Simulation summary

## Mo4SrBa3O16 (space group P1), neutral O vacancy (site 16 of 16), 24-atom supercell, referenced to the pure elements
DFT-PBEsol results
energy of formation: 5.2 eV

## WP2 (space group C2/m), (100) surface, 3.7 Å film
rev-vdW-DF2 results
remark: doubtful: it includes the strain energy of another functional's geometry
surface formation energy: 1.8 J/m2

## CrB-type YSi (space group Cmcm)
PET-OMAD-S (machine-learned potential) results
average volume per atom: 21 A^3/atom

## Pt3W (1 0 0) surface (space group I4/mmm), 5.9-Å-thick slab
EAM (force field) results
surface formation energy: 2.1 J/m2

## Sn2TiS4Se2 (space group P3m1), neutral Se vacancy (next to 3 Ti), 36-atom host supercell
PBEsol0 results
largest on-site spin moment: 0.652 μ_B

## half-Heusler SnAuSc (1 1 0) surface, 16.1-Å-thick slab
SevenNet-l3i5 (machine-learned potential) results
surface formation energy: 0.8 J/m2

## Sn8Ge4Pb3Si (space group P3m1)
DFT-r2SCAN results
D(E) averaged from about 0.4 eV below to about 0.4 eV above EF: 0.176 states/eV per atom
mixing enthalpy with respect to P3m1 Sn2GeSi and P3m1 Sn2GePb: -4.784 meV per atom

## WTaO4 (space group P-42_1m)
DFT-r2SCAN results
average volume per atom: 12 A^3/atom